Task: estimate the WC result for MgAu8Al2(100) surface (C2/m, #12) (13.8 Å thick film).
Answer: work function 4.63 eV